Within DFT (r2SCAN), LaMgB3O7 (Cmme) is found to have an enthalpy of formation of -3.0 eV/atom.

Within r²SCAN+rVV10, a neutral Se vacancy (V_Se) in MnNb3Se6 (P6322, No. 182) is found to have a change in total cell magnetization due to one vacancy of -0.45 μB.

Cu2HgSnSe2S2 (C2, No. 5) was studied in r²SCAN+rVV10, where its volume equals 23 Å³/atom.

The (100) surface of spinel CoCr2O4 (Fd-3m) was studied in r²SCAN+U, where its specific surface energy equals 1.9 J/m².

Rb2TeCl4 (P4/mmm, No. 123) was studied in r²SCAN+rVV10, where its volume equals 34 Å³/atom.

NiIn18Mo2O36 (P1, No. 1) was studied in r²SCANh, where its volume equals 12 Å³/atom.

The (102) surface of WFeB (Pnma) was studied in DFT (r2SCAN), where its specific surface energy equals 3.2 J/m².

Within r²SCAN+rVV10, Li2ZnSnS4 (Pmn21) is found to have an enthalpy of formation of -1.0 eV/atom.

Within DFT (r2SCAN), a Sc3CuSi2(013) slab (Pnma, No. 62) is found to have an electron work function of 4.0 eV.

The (103) surface of Mg2CdZnSe4 (I-42m) was studied in DFT (r2SCAN), where its specific surface energy equals 0.6 J/m².

Within r²SCAN+rVV10, a Rb3As(10-10) slab (P63/mmc, No. 194) (remark: may be polar) is found to have a specific surface energy of 0.4 J/m².

The (-111) surface of Mn16GeSi15O48 (P1) was studied in r²SCAN+U, where its specific surface energy equals 0.9 J/m².

a TbFeAl(011) slab (Amm2, No. 38) was studied in DFT (r2SCAN), where its specific surface energy equals 1.3 J/m².

PdTl2As (R3m, No. 160) was studied in DFT (r2SCAN), where its enthalpy of formation equals -0.2 eV/atom.

A Cu interstitial (Cu_i) in Sc2Se2S (C2/m, No. 12) was studied in a hydrogen-like model (on r²SCAN's band mass) (remark: a hydrogen-like estimate), where its donor level below the CBM equals 0.01 eV and its depth ΔE of the deepest defect level from the closer of Ec and Ev equals 0.01 eV.

Within DFT (r2SCAN), a SrPtSn(201) slab (Pnma, No. 62) is found to have a specific surface energy of 0.9 J/m².